Calculated properties

r2SCAN meta-GGA gives LaCe3Ac4N8 [R-3m] a magnetization M of 0.12 μB/atom.

r2SCAN meta-GGA gives Nb3Mo2Mn [Cmmm] a magnetization M of 0.00 μB/atom.

r2SCAN+rVV10 predicts that CaEuBr4 [P2/m] has a magnetization M of 1.17 μB/atom.

r2SCAN meta-GGA predicts that Co3Pt5 [Cmmm] has a magnetization M of 1.03 μB/atom.